Calculated properties

| compound | space group | case | functional | remark | result |
|---|---|---|---|---|---|
| monoclinic AlAgP2Se6 | C2 | holes | r²SCAN + spin-orbit coupling | - | Seebeck coefficient at 300 K (doping 1e+18 per cm³) 457 μV/K; Seebeck coefficient at 300 K (doping 1e+19 per cm³) 264 μV/K; Seebeck coefficient at 300 K (doping 1e+20 per cm³) 115 μV/K; Seebeck coefficient at 300 K (doping 1e+21 per cm³) 80 μV/K |
| KBaPO4 | Pnma | electrons | r²SCAN + spin-orbit coupling | - | Seebeck coefficient at 300 K (doping 1e+18 per cm³) -402 μV/K; Seebeck coefficient at 300 K (doping 1e+19 per cm³) -211 μV/K; Seebeck coefficient at 300 K (doping 1e+20 per cm³) -67 μV/K |
| Zn2Ti3O8 | C2/m | electrons | r²SCAN + spin-orbit coupling | - | Seebeck coefficient at 300 K (doping 1e+18 per cm³) -569 μV/K; Seebeck coefficient at 300 K (doping 1e+19 per cm³) -372 μV/K; Seebeck coefficient at 300 K (doping 1e+20 per cm³) -188 μV/K; Seebeck coefficient at 300 K (doping 1e+21 per cm³) -68 μV/K |
| cubic spinel In2ZnS4 | - | free carriers (electrons) | HSE06 + spin-orbit coupling | - | Seebeck coefficient at 300 K (doping 1e+18 per cm³) -256 μV/K; Seebeck coefficient at 300 K (doping 1e+19 per cm³) -97 μV/K; Seebeck coefficient at 300 K (doping 1e+20 per cm³) -64 μV/K |
| monoclinic Mg5CaSe6 | C2/m | free carriers (electrons) | HSE06 + spin-orbit coupling | - | Seebeck coefficient at 300 K (doping 1e+18 per cm³) -426 μV/K; Seebeck coefficient at 300 K (doping 1e+19 per cm³) -235 μV/K; Seebeck coefficient at 300 K (doping 1e+20 per cm³) -92 μV/K; Seebeck coefficient at 300 K (doping 1e+21 per cm³) -26 μV/K |
| YSF | P63/mmc | holes | r²SCAN + spin-orbit coupling | - | Seebeck coefficient at 300 K (doping 1e+18 per cm³) 507 μV/K; Seebeck coefficient at 300 K (doping 1e+19 per cm³) 314 μV/K; Seebeck coefficient at 300 K (doping 1e+20 per cm³) 161 μV/K; Seebeck coefficient at 300 K (doping 1e+21 per cm³) 47 μV/K |
| Rb3(CO3)F | R-3c | holes | r²SCAN + spin-orbit coupling | The holes are so heavy that they may hop rather than move in bands, which the calculation assumes | Seebeck coefficient at 300 K (doping 1e+18 per cm³) 715 μV/K; Seebeck coefficient at 300 K (doping 1e+19 per cm³) 517 μV/K; Seebeck coefficient at 300 K (doping 1e+20 per cm³) 319 μV/K; Seebeck coefficient at 300 K (doping 1e+21 per cm³) 127 μV/K |
| layered antiperovskite Li7O2Br3 | I4/mmm | free carriers (electrons) | r²SCAN + spin-orbit coupling | - | Seebeck coefficient at 300 K (doping 1e+18 per cm³) -396 μV/K; Seebeck coefficient at 300 K (doping 1e+19 per cm³) -206 μV/K; Seebeck coefficient at 300 K (doping 1e+20 per cm³) -66 μV/K; Seebeck coefficient at 300 K (doping 1e+21 per cm³) -49 μV/K |
| tetragonal MgAg2SiS4 | I-42m | holes | r²SCAN + spin-orbit coupling | - | Seebeck coefficient at 300 K (doping 1e+18 per cm³) 621 μV/K; Seebeck coefficient at 300 K (doping 1e+19 per cm³) 423 μV/K; Seebeck coefficient at 300 K (doping 1e+20 per cm³) 229 μV/K; Seebeck coefficient at 300 K (doping 1e+21 per cm³) 94 μV/K |
| monoclinic K2Se2O7 | C2/c | free carriers (electrons) | r²SCAN + spin-orbit coupling | - | Seebeck coefficient at 300 K (doping 1e+18 per cm³) -456 μV/K; Seebeck coefficient at 300 K (doping 1e+19 per cm³) -262 μV/K; Seebeck coefficient at 300 K (doping 1e+20 per cm³) -99 μV/K; Seebeck coefficient at 300 K (doping 1e+21 per cm³) -23 μV/K |
| triclinic V4Bi6CaO20 | P-1 | free carriers (electrons) | HSE06 + spin-orbit coupling | The electrons are so heavy that they may hop rather than move in bands, which the calculation assumes | Seebeck coefficient at 300 K (doping 1e+18 per cm³) -693 μV/K; Seebeck coefficient at 300 K (doping 1e+19 per cm³) -495 μV/K; Seebeck coefficient at 300 K (doping 1e+20 per cm³) -296 μV/K; Seebeck coefficient at 300 K (doping 1e+21 per cm³) -92 μV/K |
| ScAl3N4 | Cm | holes | HSE06 + spin-orbit coupling | - | Seebeck coefficient at 300 K (doping 1e+18 per cm³) 774 μV/K; Seebeck coefficient at 300 K (doping 1e+19 per cm³) 576 μV/K; Seebeck coefficient at 300 K (doping 1e+20 per cm³) 378 μV/K; Seebeck coefficient at 300 K (doping 1e+21 per cm³) 186 μV/K |
| tetragonal BiInPd2Zr2 | I-42d | holes | HSE06 + spin-orbit coupling | - | Seebeck coefficient at 300 K (doping 1e+18 per cm³) 566 μV/K; Seebeck coefficient at 300 K (doping 1e+19 per cm³) 370 μV/K; Seebeck coefficient at 300 K (doping 1e+20 per cm³) 185 μV/K; Seebeck coefficient at 300 K (doping 1e+21 per cm³) 60 μV/K |
| monoclinic RbZnH2Se2O6Cl | P2/c | free carriers (electrons) | r²SCAN + spin-orbit coupling | - | Seebeck coefficient at 300 K (doping 1e+18 per cm³) -533 μV/K; Seebeck coefficient at 300 K (doping 1e+19 per cm³) -336 μV/K; Seebeck coefficient at 300 K (doping 1e+20 per cm³) -153 μV/K; Seebeck coefficient at 300 K (doping 1e+21 per cm³) -50 μV/K |
| orthorhombic Ti5CaO11 | Pnma | holes | HSE | The holes are so heavy that they may hop rather than move in bands, which the calculation assumes | Seebeck coefficient at 300 K (doping 1e+18 per cm³) 742 μV/K; Seebeck coefficient at 300 K (doping 1e+19 per cm³) 544 μV/K; Seebeck coefficient at 300 K (doping 1e+20 per cm³) 345 μV/K; Seebeck coefficient at 300 K (doping 1e+21 per cm³) 139 μV/K |
| ceria (CeO2) | Fm-3m | free carriers (electrons) | HSE06 + spin-orbit coupling | The electrons are so heavy that they may hop rather than move in bands, which the calculation assumes | Seebeck coefficient at 300 K (doping 1e+18 per cm³) -847 μV/K; Seebeck coefficient at 300 K (doping 1e+19 per cm³) -649 μV/K; Seebeck coefficient at 300 K (doping 1e+20 per cm³) -451 μV/K; Seebeck coefficient at 300 K (doping 1e+21 per cm³) -259 μV/K |
| monoclinic In3YS6 | P21/m | free carriers (electrons) | r²SCAN + spin-orbit coupling | - | Seebeck coefficient at 300 K (doping 1e+18 per cm³) -311 μV/K; Seebeck coefficient at 300 K (doping 1e+19 per cm³) -149 μV/K; Seebeck coefficient at 300 K (doping 1e+20 per cm³) -84 μV/K; Seebeck coefficient at 300 K (doping 1e+21 per cm³) -12 μV/K |
| Sr(NH2)2 | I41/amd | electrons | HSE06 + spin-orbit coupling | - | Seebeck coefficient at 300 K (doping 1e+18 per cm³) -396 μV/K; Seebeck coefficient at 300 K (doping 1e+19 per cm³) -206 μV/K; Seebeck coefficient at 300 K (doping 1e+20 per cm³) -65 μV/K |
| monoclinic VTaO5 | P21/c | free carriers (electrons) | HSE | - | Seebeck coefficient at 300 K (doping 1e+18 per cm³) -457 μV/K; Seebeck coefficient at 300 K (doping 1e+19 per cm³) -264 μV/K; Seebeck coefficient at 300 K (doping 1e+20 per cm³) -110 μV/K; Seebeck coefficient at 300 K (doping 1e+21 per cm³) -6 μV/K |
| monoclinic CdSbS2Br | C2/m | holes | r²SCAN + spin-orbit coupling | - | Seebeck coefficient at 300 K (doping 1e+18 per cm³) 621 μV/K; Seebeck coefficient at 300 K (doping 1e+19 per cm³) 423 μV/K; Seebeck coefficient at 300 K (doping 1e+20 per cm³) 236 μV/K; Seebeck coefficient at 300 K (doping 1e+21 per cm³) 75 μV/K |
| orthorhombic MgBa2P2 | Cmc21 | holes | r²SCAN + spin-orbit coupling | - | Seebeck coefficient at 300 K (doping 1e+18 per cm³) 470 μV/K; Seebeck coefficient at 300 K (doping 1e+19 per cm³) 277 μV/K; Seebeck coefficient at 300 K (doping 1e+20 per cm³) 121 μV/K; Seebeck coefficient at 300 K (doping 1e+21 per cm³) 58 μV/K |
| Dy2NiAs2 | P63/mmc | holes | HSE | - | Seebeck coefficient at 300 K (doping 1e+18 per cm³) -10 μV/K; Seebeck coefficient at 300 K (doping 1e+19 per cm³) -10 μV/K; Seebeck coefficient at 300 K (doping 1e+20 per cm³) -9 μV/K; Seebeck coefficient at 300 K (doping 1e+21 per cm³) 1 μV/K |
| triclinic C16H16CdN6O8 | P-1 | holes | HSE06 + spin-orbit coupling | - | Seebeck coefficient at 300 K (doping 1e+18 per cm³) 707 μV/K; Seebeck coefficient at 300 K (doping 1e+19 per cm³) 509 μV/K; Seebeck coefficient at 300 K (doping 1e+20 per cm³) 309 μV/K; Seebeck coefficient at 300 K (doping 1e+21 per cm³) 99 μV/K |
| ilmenite AgSbO3 | - | holes | r²SCAN + spin-orbit coupling | The undoped crystal's own electrons and holes change the coefficient by 10 μV/K or more up to 10¹⁹ per cm³ at 600 K and up to 10²⁰ at 900 K, and the second set's often at heavier doping and lower temperature too. Those values, of which some even have their sign reversed, hang on the gap, and on giving electrons and holes the same relaxation time. r2SCAN usually makes a gap too narrow. HSE06 gives these bands a gap of 1.79 eV | Seebeck coefficient at 300 K (doping 1e+18 per cm³) 765 μV/K; Seebeck coefficient at 300 K (doping 1e+19 per cm³) 566 μV/K; Seebeck coefficient at 300 K (doping 1e+20 per cm³) 369 μV/K; Seebeck coefficient at 300 K (doping 1e+21 per cm³) 176 μV/K |
| hexagonal Ca3Sr3As4P2 | P-62m | free carriers (electrons) | r²SCAN + spin-orbit coupling | The undoped crystal's own electrons and holes change the coefficient by 10 μV/K or more up to 10¹⁸ per cm³ at 600 K and up to 10¹⁹ at 900 K, and the second set's often at heavier doping and lower temperature too. Those values hang on the gap, and on giving electrons and holes the same relaxation time. r2SCAN usually makes a gap too narrow. HSE06 gives these bands a gap of 0.65 eV | Seebeck coefficient at 300 K (doping 1e+18 per cm³) -432 μV/K; Seebeck coefficient at 300 K (doping 1e+19 per cm³) -242 μV/K; Seebeck coefficient at 300 K (doping 1e+20 per cm³) -97 μV/K; Seebeck coefficient at 300 K (doping 1e+21 per cm³) -48 μV/K |
| orthorhombic SnAlAgS4 | Imma | free carriers (electrons) | HSE06 + spin-orbit coupling | - | Seebeck coefficient at 300 K (doping 1e+18 per cm³) -306 μV/K; Seebeck coefficient at 300 K (doping 1e+19 per cm³) -132 μV/K; Seebeck coefficient at 300 K (doping 1e+20 per cm³) -36 μV/K |
| Zn2TeSe | R3m | electrons | r²SCAN + spin-orbit coupling | - | Seebeck coefficient at 300 K (doping 1e+18 per cm³) -237 μV/K; Seebeck coefficient at 300 K (doping 1e+19 per cm³) -85 μV/K; Seebeck coefficient at 300 K (doping 1e+20 per cm³) -25 μV/K |
| monoclinic BiSnSr2P | P21/m | free carriers (electrons) | r²SCAN + spin-orbit coupling | The undoped crystal's own electrons and holes change the coefficient by 10 μV/K or more up to 10¹⁸ per cm³ at 600 K and up to 10¹⁹ at 900 K, and the second set's often at heavier doping and lower temperature too. Those values hang on the gap, and on giving electrons and holes the same relaxation time. r2SCAN usually makes a gap too narrow. HSE06 gives these bands a gap of 0.40 eV | Seebeck coefficient at 300 K (doping 1e+18 per cm³) -307 μV/K; Seebeck coefficient at 300 K (doping 1e+19 per cm³) -132 μV/K; Seebeck coefficient at 300 K (doping 1e+20 per cm³) -36 μV/K |
| monoclinic ordered Cd0.5Zn0.5Te0.5Se0.5 | Cc | free carriers (electrons) | r²SCAN + spin-orbit coupling | - | Seebeck coefficient at 300 K (doping 1e+18 per cm³) -210 μV/K; Seebeck coefficient at 300 K (doping 1e+19 per cm³) -70 μV/K |
| stillwellite-type LaGeBO5 | P31 | holes | HSE06 + spin-orbit coupling | - | Seebeck coefficient at 300 K (doping 1e+18 per cm³) 720 μV/K; Seebeck coefficient at 300 K (doping 1e+19 per cm³) 522 μV/K; Seebeck coefficient at 300 K (doping 1e+20 per cm³) 322 μV/K; Seebeck coefficient at 300 K (doping 1e+21 per cm³) 110 μV/K |
| orthorhombic AuK2P | Cmcm | free carriers (electrons) | r²SCAN + spin-orbit coupling | The undoped crystal's own electrons and holes change the coefficient by 10 μV/K or more up to 10¹⁸ per cm³ at 900 K, and the second set's often at heavier doping and lower temperature too. Those values hang on the gap, and on giving electrons and holes the same relaxation time. r2SCAN usually makes a gap too narrow. HSE06 gives these bands a gap of 1.41 eV | Seebeck coefficient at 300 K (doping 1e+18 per cm³) -384 μV/K; Seebeck coefficient at 300 K (doping 1e+19 per cm³) -196 μV/K; Seebeck coefficient at 300 K (doping 1e+20 per cm³) -64 μV/K; Seebeck coefficient at 300 K (doping 1e+21 per cm³) -35 μV/K |
| AgPdAuF6 | P42nm | electrons | r²SCAN + spin-orbit coupling | The undoped crystal's own electrons and holes change the coefficient by 10 μV/K or more up to 10¹⁹ per cm³ at 600 K and up to 10²⁰ at 900 K, and the second set's often at heavier doping and lower temperature too. Those values hang on the gap, and on giving electrons and holes the same relaxation time. r2SCAN usually makes a gap too narrow. HSE06 gives these bands a gap of 1.04 eV | Seebeck coefficient at 300 K (doping 1e+18 per cm³) -600 μV/K; Seebeck coefficient at 300 K (doping 1e+19 per cm³) -404 μV/K; Seebeck coefficient at 300 K (doping 1e+20 per cm³) -221 μV/K; Seebeck coefficient at 300 K (doping 1e+21 per cm³) -64 μV/K |